Computed values

According to DFT-r2SCAN, Sr2CmOsO6 (space group P2_1/c) has an electron mass (along b) of 0.49 m_e, an electron mass (at 7° from a) of 0.57 m_e and an electron mass (at 7° from the normal to the ab plane) of 1.0 m_e. According to r²SCAN+rVV10, C4H10N10O8P2Zn3 (space group C2/c) has an electron mass (at 16° from c) of 0.67 m_e, an electron mass (along b) of 0.89 m_e and an electron mass (at 16° from the normal to the bc plane) of 0.94 m_e. According to r²SCAN+rVV10, Li2ScNpCl8 (space group P2/m) has an electron mass (along b) of 0.63 m_e, an electron mass (along a) of 21 m_e and an electron mass (normal to the ab plane) of 38 m_e. According to DFT-r2SCAN, LiAgAl2Se4 (space group I-4) has an electron mass (in the ab plane) of 0.22 m_e and an electron mass (along c) of 0.24 m_e.